Calculated properties

TaNb2MoCo8 (R3m), +2% (0001) biaxial strain by GGA-PBEsol → mean density of states in a window of roughly ±0.4 eV centred on EF 1.532 states/eV per atom, spin polarization around the Fermi energy -6.23 %, largest local magnetic moment (spin contribution) 0.524 μB, energy difference ΔE with respect to the unstrained lattice 14.38 meV/atom, direction-averaged in-plane stress σip (positive for tension) 9.512 GPa
PbRu3O8 (C2/m), -3% uniaxial strain along [001] by r²SCAN → mean density of states in a window of roughly ±0.4 eV centred on EF 0.543 states/eV per atom
TiTe2, sheet by GGA-PBEsol → mean density of states in a window of roughly ±0.4 eV centred on EF 0.499 states/eV per atom
NiAg3In8 (C2), -0.5% uniaxial strain along [001] by GGA-PBE (remark: doubtful) → mean density of states in a window of roughly ±0.4 eV centred on EF 0.370 states/eV per atom
Pb2Cd3ZnSe6 (P4/mmm), 0.5 GPa by optB88-vdW → mean density of states in a window of roughly ±0.4 eV centred on EF 0.197 states/eV per atom
SnGe5C2 (P3m1) by r²SCAN → mean density of states in a window of roughly ±0.4 eV centred on EF 0.156 states/eV per atom
In10GaPb (C2) by GGA-PBEsol → mean density of states in a window of roughly ±0.4 eV centred on EF 0.472 states/eV per atom
Sr2CuTl2O6 (Cmce), -2.4% strain along the [010] axis, no transverse cell relaxation by GGA-PBEsol → mean density of states in a window of roughly ±0.4 eV centred on EF 0.142 states/eV per atom, energy difference ΔE with respect to the unstrained lattice 4.048 meV/atom, tension-positive uniaxial stress -3.572 GPa